Calculated properties

| Formula | Space group | Method | Remark | Result |
|---|---|---|---|---|
| Cs3Rb5S4 | Pm, #6 | LDA | doubtful | hole effective mass mh* harmonically averaged over directions 1.953 m₀ |
| NaMgSb | F-43m, #216 | HSE06 | - | calculated direct band gap 1.772 eV |